Relaxed structures from a DFT study of a vacancy of C next to a vacancy of Si in SiC (P63mc)

They can include metastable forms and reference structures, such as a clean host or a free molecule. Learned potentials proposed many of the starting structures, and made any amorphous part.

A periodic cell (199 C and 199 Si atoms, charge +1, net moment 1 μB), relaxed in HSE06:
398
Lattice="15.3638 0 0 -7.6819 13.3055 0 0 0 20.1123" pbc="T T T"
Si 6.146 0 -0.001
Si 9.218 0 -0.001
Si 7.682 2.661 -0.001
Si 6.146 5.323 -0.001
Si 9.217 5.323 -0.001
Si -4.61 7.984 -0.001
Si 4.609 7.984 -0.001
Si 7.682 7.984 -0.001
Si -6.146 10.644 -0.001
Si -3.073 10.645 -0.001
Si 0 10.645 -0.001
Si 3.072 10.645 -0.001
Si 6.145 10.644 -0.001
C 0 -0.001 1.883
C 6.145 0 1.885
C 9.218 0 1.885
C 1.537 2.661 1.879
C 4.611 2.662 1.881
C 7.682 2.661 1.885
C 10.752 2.662 1.881
C 13.826 2.661 1.879
C 0 5.323 1.879
C 3.075 5.323 1.882
C 6.146 5.323 1.885
C 9.217 5.323 1.885
C 12.289 5.323 1.882
C -4.61 7.984 1.885
C -1.538 7.984 1.882
C 1.538 7.984 1.882
C 4.609 7.984 1.885
C 7.682 7.984 1.885
C -6.146 10.645 1.885
C -3.073 10.644 1.885
C 0 10.644 1.886
C 3.072 10.644 1.885
C 6.145 10.645 1.885
C -4.609 13.304 1.882
C 4.608 13.304 1.882
Si 0 1.774 2.504
Si 3.076 1.773 2.503
Si 6.146 1.774 2.512
Si 9.217 1.774 2.512
Si 12.287 1.773 2.503
Si -1.539 4.436 2.501
Si 1.538 4.436 2.501
Si 4.61 4.435 2.51
Si 7.682 4.435 2.513
Si 10.753 4.435 2.51
Si -3.074 7.097 2.511
Si 0 7.099 2.503
Si 3.073 7.097 2.511
Si 6.146 7.097 2.512
Si 9.218 7.097 2.512
Si -4.61 9.758 2.513
Si -1.537 9.757 2.513
Si 1.536 9.757 2.512
Si 4.609 9.758 2.513
Si 7.682 9.758 2.513
Si -6.145 12.419 2.511
Si -3.073 12.418 2.512
Si 0 12.418 2.513
Si 3.072 12.418 2.512
Si 6.145 12.419 2.511
C 0 1.775 4.396
C 3.08 1.771 4.392
C 6.146 1.774 4.406
C 9.217 1.774 4.406
C 12.284 1.771 4.392
C -1.54 4.437 4.392
C 1.539 4.437 4.392
C 4.61 4.435 4.404
C 7.682 4.435 4.406
C 10.754 4.435 4.404
C -3.074 7.096 4.405
C 0 7.101 4.394
C 3.073 7.096 4.405
C 6.146 7.097 4.406
C 9.218 7.097 4.406
C -4.61 9.758 4.406
C -1.537 9.756 4.407
C 1.537 9.756 4.407
C 4.609 9.758 4.406
C 7.682 9.758 4.406
C -6.146 12.42 4.405
C -3.073 12.418 4.406
C 0 12.418 4.407
C 3.073 12.418 4.406
C 6.146 12.42 4.405
Si 0 0.002 5.021
Si 3.072 0.002 5.023
Si 6.145 0 5.025
Si 9.218 0 5.025
Si 12.291 0.002 5.023
Si -1.533 2.667 4.997
Si 1.533 2.667 4.997
Si 4.609 2.662 5.023
Si 7.682 2.662 5.025
Si 10.754 2.662 5.023
Si -3.074 5.323 5.019
Si 0 5.311 4.993
Si 3.074 5.323 5.019
Si 6.146 5.323 5.024
Si 9.217 5.323 5.024
Si -4.611 7.984 5.024
Si -1.537 7.981 5.023
Si 1.536 7.981 5.023
Si 4.61 7.984 5.024
Si 7.682 7.984 5.025
Si -6.146 10.645 5.024
Si -3.073 10.644 5.025
Si 0 10.643 5.025
Si 3.073 10.644 5.025
Si 6.146 10.645 5.024
C 1.699 2.579 6.837
C 13.664 2.579 6.837
C 0 5.483 6.838
C 6.145 0 6.914
C 9.218 0 6.914
C 4.622 2.664 6.915
C 7.682 2.662 6.914
C 10.742 2.664 6.915
C 3.081 5.326 6.911
C 6.148 5.324 6.913
C 9.216 5.324 6.913
C 12.282 5.326 6.911
C -1.541 7.983 6.915
C 1.54 7.983 6.915
C 4.612 7.984 6.913
C 7.682 7.985 6.913
C 10.752 7.985 6.913
C -6.147 10.645 6.914
C -3.073 10.644 6.914
C 0 10.641 6.914
C 3.072 10.644 6.914
C 6.146 10.645 6.914
C -7.682 13.304 6.912
C -4.607 13.301 6.915
C 4.607 13.301 6.915
Si 1.524 0.883 7.539
Si 4.609 0.889 7.538
Si 7.682 0.887 7.54
Si 10.754 0.889 7.538
Si 13.839 0.883 7.539
Si 3.083 3.563 7.537
Si 6.151 3.552 7.54
Si 9.212 3.552 7.54
Si 12.281 3.563 7.538
Si -1.553 6.196 7.539
Si 1.552 6.196 7.539
Si 4.615 6.213 7.54
Si 7.682 6.212 7.541
Si 10.748 6.213 7.54
Si -3.078 8.87 7.54
Si 0 8.866 7.539
Si 3.077 8.87 7.54
Si 6.147 8.871 7.541
Si 9.216 8.871 7.541
Si -4.61 11.528 7.54
Si -1.536 11.531 7.54
Si 1.536 11.531 7.54
Si 4.61 11.528 7.54
Si 7.682 11.529 7.54
C 1.51 0.912 9.434
C 4.605 0.89 9.433
C 7.682 0.888 9.433
C 10.759 0.89 9.433
C 13.853 0.912 9.434
C 3.042 3.56 9.433
C 6.139 3.551 9.434
C 9.225 3.551 9.434
C 12.321 3.56 9.433
C -1.53 6.172 9.434
C 1.529 6.172 9.434
C 4.608 6.209 9.435
C 7.682 6.21 9.434
C 10.756 6.209 9.435
C -3.071 8.862 9.434
C 0 8.863 9.433
C 3.07 8.862 9.434
C 6.145 8.871 9.434
C 9.218 8.871 9.434
C -4.615 11.537 9.434
C -1.537 11.531 9.433
C 1.537 11.531 9.433
C 4.614 11.537 9.434
C 7.682 11.535 9.435
Si 3.075 0.007 10.06
Si 6.146 0 10.055
Si 9.217 0 10.055
Si 12.288 0.007 10.06
Si 1.552 2.654 10.099
Si 4.606 2.656 10.06
Si 7.682 2.659 10.058
Si 10.757 2.656 10.06
Si 13.812 2.655 10.098
Si 0 5.335 10.1
Si 3.081 5.326 10.068
Si 6.147 5.324 10.058
Si 9.217 5.324 10.058
Si 12.282 5.326 10.068
Si -1.53 7.981 10.06
Si 1.529 7.981 10.06
Si 4.611 7.984 10.058
Si 7.682 7.984 10.057
Si 10.752 7.984 10.058
Si -3.071 10.645 10.057
Si 0 10.644 10.055
Si 3.071 10.645 10.057
Si 6.146 10.644 10.058
Si 9.217 10.644 10.058
Si 7.682 13.298 10.067
C 0 0.001 11.947
C 3.069 0.003 11.941
C 6.144 0 11.94
C 9.219 0 11.94
C 12.294 0.003 11.941
C 4.605 2.663 11.942
C 7.682 2.662 11.941
C 10.758 2.663 11.942
C -3.073 5.322 11.947
C 3.073 5.322 11.947
C 6.145 5.323 11.943
C 9.218 5.323 11.943
C -4.61 7.983 11.943
C -1.536 7.978 11.941
C 1.536 7.978 11.941
C 4.609 7.983 11.943
C 7.682 7.984 11.942
C -6.146 10.645 11.943
C -3.074 10.644 11.941
C 0 10.643 11.94
C 3.073 10.644 11.941
C 6.146 10.645 11.942
C -1.527 2.667 11.955
C 1.527 2.667 11.955
C 0 5.311 11.957
Si 0 1.766 12.591
Si 3.08 1.77 12.578
Si 6.147 1.773 12.572
Si 9.217 1.773 12.572
Si 12.284 1.77 12.578
Si -1.545 4.44 12.592
Si 1.544 4.44 12.592
Si 4.613 4.437 12.577
Si 7.682 4.436 12.573
Si 10.75 4.437 12.577
Si -3.077 7.099 12.577
Si 0 7.104 12.578
Si 3.076 7.099 12.577
Si 6.147 7.097 12.574
Si 9.217 7.097 12.574
Si -4.61 9.757 12.573
Si -1.537 9.759 12.572
Si 1.536 9.758 12.572
Si 4.61 9.757 12.573
Si 7.682 9.757 12.574
Si -6.145 12.415 12.576
Si -3.072 12.418 12.572
Si 0 12.418 12.571
Si 3.071 12.418 12.572
Si 6.145 12.415 12.576
C 0 1.774 14.47
C 3.072 1.775 14.464
C 6.145 1.774 14.461
C 9.218 1.774 14.461
C 12.292 1.775 14.464
C -1.537 4.436 14.471
C 1.537 4.436 14.471
C 4.609 4.435 14.464
C 7.682 4.435 14.463
C 10.754 4.436 14.464
C -3.073 7.097 14.464
C 0 7.095 14.464
C 3.073 7.097 14.464
C 6.146 7.097 14.463
C 9.218 7.097 14.463
C -4.61 9.758 14.462
C -1.537 9.757 14.461
C 1.536 9.757 14.461
C 4.609 9.758 14.462
C 7.682 9.758 14.463
C -6.146 12.418 14.464
C -3.074 12.419 14.461
C 0 12.418 14.461
C 3.073 12.419 14.461
C 6.145 12.418 14.464
Si 6.146 0 15.085
Si 9.218 0 15.085
Si 1.537 2.661 15.092
Si 4.611 2.662 15.087
Si 7.682 2.662 15.085
Si 10.752 2.662 15.087
Si 13.826 2.661 15.092
Si 0 5.324 15.092
Si 3.076 5.324 15.09
Si 6.147 5.323 15.087
Si 9.217 5.323 15.087
Si 12.287 5.324 15.09
Si -4.611 7.984 15.087
Si -1.538 7.985 15.087
Si 1.538 7.985 15.087
Si 4.61 7.984 15.087
Si 7.682 7.984 15.086
Si -6.146 10.643 15.087
Si -3.073 10.644 15.085
Si 0 10.645 15.084
Si 3.073 10.644 15.085
Si 6.145 10.643 15.087
Si -4.609 13.304 15.087
Si 4.609 13.304 15.087
Si 7.682 13.302 15.09
C 0 -0.001 16.971
C 3.073 0 16.97
C 6.145 0 16.969
C 9.218 0 16.969
C 12.29 0 16.97
C -1.537 2.661 16.972
C 1.537 2.661 16.972
C 4.609 2.661 16.97
C 7.682 2.661 16.969
C 10.754 2.661 16.97
C -3.074 5.323 16.971
C 0 5.323 16.972
C 3.073 5.323 16.971
C 6.146 5.323 16.97
C 9.218 5.323 16.97
C -4.61 7.984 16.97
C -1.537 7.984 16.97
C 1.536 7.984 16.97
C 4.609 7.984 16.97
C 7.682 7.984 16.97
C -6.146 10.644 16.97
C -3.073 10.645 16.969
C 0 10.645 16.969
C 3.072 10.645 16.969
C 6.145 10.644 16.97
Si 1.537 0.886 17.6
Si 4.61 0.887 17.599
Si 7.682 0.887 17.599
Si 10.754 0.887 17.599
Si 13.827 0.886 17.6
Si 0 3.548 17.6
Si 3.074 3.549 17.6
Si 6.146 3.549 17.599
Si 9.217 3.549 17.599
Si 12.289 3.549 17.6
Si -1.538 6.21 17.6
Si 1.537 6.21 17.6
Si 4.61 6.21 17.6
Si 7.682 6.21 17.6
Si 10.753 6.21 17.6
Si -3.074 8.871 17.599
Si 0 8.871 17.599
Si 3.073 8.871 17.599
Si 6.146 8.871 17.6
Si 9.218 8.871 17.6
Si -4.609 11.531 17.599
Si -1.536 11.532 17.599
Si 1.536 11.532 17.599
Si 4.609 11.531 17.599
Si 7.682 11.53 17.6
C 1.536 0.886 19.489
C 4.609 0.887 19.489
C 7.682 0.887 19.49
C 10.754 0.887 19.489
C 13.827 0.886 19.489
C 0 3.548 19.489
C 3.074 3.549 19.489
C 6.146 3.549 19.489
C 9.217 3.549 19.489
C 12.29 3.549 19.489
C -1.537 6.21 19.489
C 1.537 6.21 19.489
C 4.61 6.21 19.49
C 7.682 6.21 19.49
C 10.753 6.21 19.49
C -3.074 8.871 19.489
C 0 8.871 19.489
C 3.073 8.871 19.489
C 6.145 8.871 19.491
C 9.218 8.871 19.491
C -4.609 11.531 19.489
C -1.537 11.531 19.49
C 1.536 11.531 19.49
C 4.609 11.531 19.489
C 7.682 11.531 19.49
Si 0 -0.001 20.11
Si 3.073 -0.001 20.109
Si 12.29 -0.001 20.109
Si -1.537 2.661 20.107
Si 1.537 2.661 20.107
Si 4.611 2.662 20.109
Si 10.753 2.662 20.109
Si -3.075 5.323 20.109
Si 0 5.323 20.107
Si 3.074 5.323 20.109
Si -1.538 7.984 20.109
Si 1.537 7.984 20.109

A periodic cell (199 C and 199 Si atoms, net moment 2 μB), relaxed in HSE06:
398
Lattice="15.3638 0 0 -7.6819 13.3055 0 0 0 20.1123" pbc="T T T"
Si 6.138 0 0.006
Si 9.21 0.002 -0.002
Si 1.533 2.663 -0.002
Si 4.605 2.655 0.006
Si 7.675 2.662 0
Si 3.07 5.321 -0.001
Si 6.144 5.323 0.001
Si 9.214 5.328 0
Si 12.286 5.328 -0.002
Si -4.612 7.99 0.006
Si -1.538 7.985 0.001
Si 1.535 7.984 -0.001
Si 4.609 7.986 -0.001
Si 7.686 7.99 0.006
Si -3.073 10.645 0.008
Si -0.002 10.645 0.001
Si 6.142 10.647 -0.002
Si -6.131 10.656 0.032
Si -4.612 13.287 0.031
C 3.185 0.046 1.856
C 9.224 0.003 1.884
C 12.287 0.016 1.873
C 1.52 2.625 1.878
C 4.603 2.666 1.889
C 7.676 2.662 1.885
C 10.745 2.667 1.881
C 13.812 2.657 1.873
C -0.001 5.316 1.884
C 3.068 5.314 1.886
C 6.143 5.324 1.886
C 9.215 5.327 1.885
C 12.292 5.316 1.884
C -4.597 7.976 1.889
C -1.53 7.978 1.886
C 1.539 7.982 1.885
C 4.614 7.992 1.886
C 7.675 7.987 1.889
C 9.235 10.525 1.857
C -3.059 10.636 1.889
C 0.007 10.642 1.886
C 3.078 10.648 1.884
C 6.169 10.677 1.878
C -1.524 13.299 1.889
Si 3.067 1.74 2.524
Si -0.031 1.787 2.501
Si 6.139 1.768 2.514
Si 9.211 1.776 2.514
Si 12.271 1.786 2.511
Si -1.537 4.44 2.516
Si 1.527 4.425 2.518
Si 4.609 4.432 2.516
Si 7.679 4.437 2.514
Si 10.749 4.441 2.514
Si -3.069 7.094 2.515
Si 0.002 7.095 2.515
Si 3.072 7.097 2.516
Si 6.149 7.098 2.516
Si 9.221 7.106 2.514
Si -4.603 9.772 2.523
Si -1.532 9.755 2.516
Si 1.539 9.756 2.515
Si 4.613 9.771 2.518
Si 7.709 9.78 2.524
Si -3.082 12.406 2.523
Si 0.004 12.416 2.515
Si 3.069 12.417 2.516
Si 6.119 12.44 2.502
C -0.005 1.754 4.377
C 3.079 1.773 4.407
C 6.147 1.772 4.407
C 9.218 1.774 4.405
C 12.286 1.777 4.399
C -1.534 4.429 4.403
C 1.536 4.427 4.404
C 4.611 4.435 4.407
C 7.682 4.435 4.406
C 10.755 4.436 4.405
C -3.067 7.091 4.407
C 0.004 7.092 4.406
C 3.075 7.095 4.406
C 6.147 7.095 4.407
C 9.221 7.096 4.407
C -4.596 9.748 4.411
C -1.528 9.753 4.408
C 1.543 9.756 4.406
C 4.616 9.762 4.404
C 7.686 9.753 4.408
C -3.058 12.412 4.411
C 0.008 12.416 4.407
C 3.079 12.42 4.403
C 6.16 12.433 4.377
C -6.133 12.412 4.54
Si 9.22 0 5.027
Si 12.293 0.007 5.019
Si 1.546 2.65 5.016
Si 4.611 2.658 5.027
Si 7.68 2.661 5.027
Si 10.749 2.664 5.027
Si 13.823 2.656 5.019
Si -3.072 5.321 5.027
Si 0.002 5.318 5.028
Si 3.076 5.319 5.026
Si 6.146 5.322 5.028
Si 9.218 5.324 5.027
Si -4.604 7.982 5.028
Si -1.533 7.981 5.028
Si 1.54 7.982 5.028
Si 4.614 7.983 5.026
Si 7.685 7.983 5.027
Si -6.133 10.644 5.008
Si -3.068 10.642 5.03
Si 0.004 10.643 5.028
Si 3.077 10.644 5.028
Si 6.16 10.642 5.016
Si -7.658 13.292 5.014
Si -4.602 13.295 5.008
Si -1.533 13.301 5.028
C 3.085 0.001 6.916
C 6.152 -0.001 6.915
C 9.222 -0.001 6.913
C 12.297 -0.001 6.905
C 15.361 0.002 6.912
C -1.533 2.657 6.905
C 1.534 2.655 6.904
C 4.612 2.66 6.914
C 7.684 2.66 6.914
C 10.756 2.66 6.912
C -3.07 5.319 6.913
C 0.002 5.319 6.912
C 3.073 5.32 6.912
C 6.147 5.321 6.914
C 9.22 5.321 6.914
C -4.605 7.978 6.915
C -1.533 7.981 6.915
C 1.539 7.982 6.913
C 4.611 7.984 6.912
C 7.684 7.981 6.914
C -6.14 10.633 6.916
C -3.067 10.641 6.917
C 0.004 10.643 6.915
C 3.076 10.645 6.912
C 6.15 10.65 6.904
Si 1.543 0.879 7.535
Si 4.614 0.885 7.543
Si 7.684 0.886 7.542
Si 10.758 0.886 7.539
Si 13.832 0.885 7.541
Si 0.003 3.544 7.538
Si 3.074 3.544 7.537
Si 6.146 3.547 7.542
Si 9.219 3.548 7.542
Si 12.294 3.546 7.539
Si -1.534 6.208 7.542
Si 1.538 6.208 7.541
Si 4.611 6.208 7.541
Si 7.683 6.209 7.542
Si 10.757 6.208 7.542
Si -3.071 8.869 7.543
Si 0.002 8.869 7.542
Si 3.075 8.87 7.541
Si 6.15 8.872 7.537
Si 9.222 8.867 7.543
Si -4.607 11.53 7.537
Si -1.534 11.531 7.543
Si 1.539 11.531 7.542
Si 4.614 11.531 7.538
Si 7.692 11.53 7.535
C 1.538 0.886 9.431
C 4.613 0.887 9.437
C 7.685 0.887 9.435
C 10.757 0.886 9.431
C 13.828 0.887 9.433
C 0.001 3.546 9.431
C 3.072 3.546 9.431
C 6.147 3.548 9.434
C 9.22 3.547 9.434
C 12.294 3.547 9.431
C -1.535 6.208 9.434
C 1.537 6.208 9.433
C 4.61 6.209 9.433
C 7.683 6.209 9.434
C 10.756 6.207 9.435
C -3.071 8.869 9.436
C 0.002 8.87 9.435
C 3.074 8.87 9.433
C 6.147 8.872 9.431
C 9.22 8.867 9.437
C -4.607 11.53 9.434
C -1.534 11.531 9.436
C 1.538 11.531 9.434
C 4.611 11.532 9.431
C 7.684 11.531 9.431
Si 0.002 -0.001 10.052
Si 3.075 -0.001 10.053
Si 6.147 0 10.056
Si 9.22 0 10.054
Si 12.293 0 10.054
Si -1.535 2.66 10.054
Si 1.537 2.658 10.053
Si 4.61 2.66 10.054
Si 7.683 2.661 10.055
Si 10.756 2.66 10.053
Si -3.071 5.321 10.054
Si 0.001 5.321 10.054
Si 3.073 5.321 10.053
Si 6.146 5.322 10.055
Si 9.219 5.322 10.055
Si -4.608 7.982 10.056
Si -1.535 7.983 10.055
Si 1.537 7.983 10.055
Si 4.611 7.984 10.053
Si 7.683 7.983 10.054
Si -6.143 10.643 10.053
Si -3.072 10.644 10.055
Si 0.001 10.644 10.055
Si 3.075 10.644 10.054
Si 6.148 10.645 10.053
C 0 0 11.941
C 3.073 0 11.942
C 6.146 0 11.943
C 9.219 0 11.941
C 12.291 0 11.941
C -1.536 2.661 11.941
C 1.536 2.661 11.941
C 4.608 2.662 11.942
C 7.682 2.661 11.941
C 10.755 2.661 11.94
C -3.072 5.322 11.941
C 0.001 5.321 11.941
C 3.073 5.322 11.941
C 6.145 5.323 11.941
C 9.218 5.322 11.941
C -4.609 7.983 11.943
C -1.536 7.983 11.942
C 1.537 7.983 11.941
C 4.61 7.984 11.941
C 7.681 7.984 11.942
C -6.146 10.645 11.941
C -3.073 10.645 11.943
C 0.001 10.644 11.942
C 3.074 10.645 11.941
C 6.146 10.645 11.941
Si 0 1.774 12.569
Si 3.072 1.774 12.57
Si 6.145 1.774 12.57
Si 9.218 1.774 12.569
Si 12.291 1.774 12.568
Si -1.536 4.435 12.569
Si 1.537 4.434 12.57
Si 4.609 4.435 12.57
Si 7.681 4.436 12.57
Si 10.754 4.436 12.569
Si -3.073 7.097 12.57
Si 0 7.096 12.57
Si 3.073 7.096 12.569
Si 6.145 7.097 12.57
Si 9.218 7.097 12.57
Si -4.61 9.758 12.571
Si -1.537 9.758 12.57
Si 1.537 9.757 12.57
Si 4.61 9.758 12.57
Si 7.682 9.758 12.57
Si -6.145 12.418 12.57
Si -3.074 12.419 12.571
Si 0 12.418 12.57
Si 3.073 12.419 12.569
Si 6.146 12.419 12.569
C -0.002 1.775 14.464
C 3.071 1.774 14.464
C 6.144 1.775 14.462
C 9.216 1.775 14.461
C 12.289 1.775 14.462
C -1.538 4.436 14.462
C 1.535 4.434 14.465
C 4.608 4.436 14.462
C 7.68 4.436 14.462
C 10.753 4.437 14.461
C -3.074 7.098 14.462
C -0.001 7.097 14.462
C 3.072 7.097 14.462
C 6.144 7.097 14.462
C 9.217 7.098 14.462
C -4.612 9.759 14.465
C -1.538 9.758 14.462
C 1.536 9.758 14.462
C 4.61 9.759 14.465
C 7.681 9.759 14.464
C -6.148 12.42 14.464
C -3.076 12.42 14.465
C -0.001 12.419 14.462
C 3.071 12.419 14.462
C 6.144 12.42 14.464
Si -0.001 0.001 15.081
Si 3.07 0.001 15.087
Si 6.144 0.001 15.084
Si 9.215 0.001 15.082
Si 12.289 0.001 15.081
Si -1.539 2.663 15.081
Si 1.536 2.66 15.086
Si 4.608 2.662 15.083
Si 7.679 2.662 15.083
Si 10.752 2.663 15.081
Si -3.075 5.324 15.082
Si -0.001 5.323 15.083
Si 3.072 5.322 15.084
Si 6.144 5.323 15.084
Si 9.216 5.324 15.083
Si -4.61 7.985 15.084
Si -1.538 7.984 15.083
Si 1.536 7.984 15.083
Si 4.609 7.984 15.084
Si 7.681 7.984 15.084
Si -6.148 10.646 15.087
Si -3.074 10.645 15.085
Si -0.001 10.645 15.083
Si 3.072 10.645 15.083
Si 6.146 10.646 15.086
C 3.067 0.002 16.977
C 6.143 0 16.968
C 9.214 0.001 16.968
C 12.287 0.002 16.971
C 15.359 0.003 16.974
C 1.533 2.658 16.978
C 4.606 2.662 16.969
C 7.678 2.662 16.969
C 10.75 2.664 16.967
C 13.824 2.663 16.971
C -3.076 5.325 16.968
C -0.002 5.323 16.97
C 3.071 5.322 16.971
C 6.143 5.324 16.97
C 9.216 5.325 16.969
C -4.611 7.986 16.968
C -1.538 7.985 16.97
C 1.535 7.984 16.97
C 4.608 7.985 16.971
C 7.679 7.985 16.969
C -3.075 10.646 16.97
C -0.002 10.645 16.97
C 3.071 10.646 16.97
C 6.147 10.649 16.978
C 9.214 10.649 16.977
Si 1.53 0.883 17.605
Si 4.608 0.888 17.601
Si 7.677 0.888 17.599
Si 10.747 0.891 17.594
Si 13.822 0.89 17.589
Si 3.072 3.548 17.6
Si 6.142 3.549 17.6
Si -0.003 3.551 17.597
Si 9.213 3.552 17.597
Si 12.284 3.553 17.594
Si -1.539 6.212 17.598
Si 1.535 6.21 17.598
Si 4.608 6.21 17.6
Si 7.679 6.212 17.6
Si 10.751 6.213 17.599
Si -3.075 8.872 17.601
Si -0.002 8.872 17.599
Si 3.071 8.871 17.598
Si 6.146 8.871 17.6
Si 9.216 8.871 17.602
Si -4.609 11.531 17.607
Si -1.539 11.533 17.601
Si 1.533 11.533 17.598
Si 4.605 11.532 17.597
Si 7.682 11.539 17.605
C 1.521 0.881 19.525
C 4.603 0.887 19.485
C 7.676 0.888 19.49
C 10.745 0.893 19.486
C 13.811 0.897 19.496
C -0.005 3.549 19.49
C 3.068 3.545 19.492
C 6.139 3.549 19.491
C 9.211 3.552 19.489
C 12.282 3.553 19.486
C -1.539 6.21 19.49
C 1.535 6.209 19.49
C 4.606 6.211 19.492
C 7.678 6.214 19.491
C 10.751 6.214 19.49
C -3.073 8.871 19.491
C 0 8.871 19.49
C 3.072 8.872 19.49
C 6.146 8.876 19.492
C 9.215 8.876 19.485
C -4.607 11.531 19.49
C -1.537 11.532 19.491
C 1.535 11.533 19.49
C 4.607 11.536 19.49
C 7.68 11.548 19.525
Si 12.271 0.003 20.101
Si 15.334 0.017 20.081
Si 10.745 2.667 20.108
Si 13.815 2.677 20.101
Si -0.003 5.325 20.11
Si 3.069 10.645 20.11
